Computed values

We ran PET-MAD-S 1.6 (machine-learned potential) on SrAu2PdGe (Imm2) (remark: doubtful: it relaxed to a cell whose proportions differ from the given one's by over 8%) and found that its minimum optical phonon frequency ω_min at the Γ point (imaginary modes negative) is 31.02 cm^-1.